First-principles data

r2SCAN run on amorphous In-Ga-Zn-O (In:Ga:Zn = 1:3:6), 84 O atoms, quenched, defect-free, sample ID 4 (remark: not checked against measurements; a learned potential made the glass) finished: mean O 1s core-level binding-energy shift in the initial-state approximation for the 8 sites coordinated by 2 Ga and 1 Zn, referenced to the mean of all O sites = 0.01 eV, mean O 1s core-level binding-energy shift in the initial-state approximation for the 9 sites coordinated by 2 Ga and 2 Zn, referenced to the mean of all O sites = 0.36 eV, mean O 1s core-level binding-energy shift in the initial-state approximation for the 12 sites coordinated by 1 Ga and 2 Zn, referenced to the mean of all O sites = -0.22 eV, mean O 1s core-level binding-energy shift in the initial-state approximation for the 15 sites coordinated by 1 Ga and 3 Zn, referenced to the mean of all O sites = 0.19 eV, initial-state ⟨ΔEB⟩ for O 1s (3 sites coordinated by 2 In, 1 Ga and 1 Zn, relative to ⟨EB⟩ of all O sites) = 0.02 eV, initial-state ⟨ΔEB⟩ for O 1s (5 sites coordinated by 1 In, 1 Ga and 1 Zn, relative to ⟨EB⟩ of all O sites) = -0.38 eV
RPBE ΔSCF on r²SCAN+rVV10 geometries run on bare (001) surface of C54-TiSi2, Si atom (in SiH3; bonded to 3 H, and to Si and Ti of the surface) of reacted Si2H6 (split into 2 × SiH3 (on Si and Ti)), adsorbate coverage of 0.64 per nm² (remark: not checked against measurements; the thin slab distorts; the surface is metastable, as it has a lower form; other products may be lower) finished: Si 2p3/2 core-electron binding energy shift (ΔCEBE) from Si attached to 3 H and another Si in an isolated Si2H6 molecule, with the adsorbate-free slab's work function added = -2.85 eV
r2SCAN run on amorphous In-Ga-Zn oxide (In:Ga:Zn = 2:1:3), O atom (bonded to 1 In and 3 Zn; 3.97 Å from the defect) at an O vacancy holding one H (charge +1; as H on metal; the missing O was bonded to 2 In and 2 Zn; nearest metals In at 1.9 Å, Zn at 1.9 Å, In at 2.4 Å, Zn at 2.4 Å and Zn at 3.7 Å) (remark: such values missed their lab check; a learned potential made the glass) finished: ¹⁷O quadrupolar coupling constant C_Q = -1.76 MHz, ηQ = 0.81
r²SCAN+rVV10//rev-vdW-DF2 run on reaction Ti(N(CH3)2)2(C2H5)Cl* → Ti(N(CH3)2)2(C2H4)Cl* + H* on Al-terminated γ-TiAl(110) (remark: the same calculation in rev-vdW-DF2 missed its lab check; the slab's lower magnetic state isn't used; further bonds break past the saddle) finished: activation energy from the adsorbed reactant = 0.63 eV
DD-r²SCAN run on β-Si3N4, substitutional vanadium impurity at the Si site, N↑ − N↓ equivalent to 0 μB at q = +1 and 1 μB at q = 0 (remark: such values missed their lab check) finished: PL FWHM (0 K, electron capture, initial charge +1) = 0.66 eV
r2SCAN run on V_O with 2 added H near the a-Al2O3/a-InGa3Zn2O8 interface, 0.4 Å deep in a-Al2O3, measured from interface 2 (remark: one site in one model; includes a wider rearrangement of the stack; a lower structure may be missing; the passivant doesn't stay bonded at the defect; an unsure charge correction; not checked against measurements) finished: energy required to remove 2 H as free atoms, with EF at the VBM of amorphous InGa3Zn2O8 = 8.56 eV, passivation energy gain relative to 2 free H atoms (positive = bound), for a midgap Fermi level in a-InGa3Zn2O8 = 6.85 eV, total energy gain from adding 2 free H atoms, with the Fermi level at the bottom of the conduction band of amorphous InGa3Zn2O8 = 5.14 eV
r²SCAN+rVV10 run on Nb-doped 2H-MoTe2 (P63/mmc, 12.5% of Mo sites substituted, 1.6×10²¹ cm⁻³), bulk layered crystal, periodic array of neutral dopants, at the undoped r2SCAN+rVV10 lattice, site symmetry -6m2 (remark: not checked against measurements; the moment in the relaxation may come from a coarse k-mesh) finished: spin magnetic moment per dopant atom = 0.10 μB
HSE06 ΔSCF on r²SCAN geometries run on baddeleyite-type HfO2, Hf vacancy complexed with a H interstitial defect, charge -3, atom: Hf with 7 O at 1.94 to 2.38 Å, 2.9 Å from the defect (remark: such values missed their lab check, which had only other elements; the frozen core may make Hf's shifts 10 to 20% too large) finished: Hf 4f binding energy shift with respect to the pristine bulk = -0.99 eV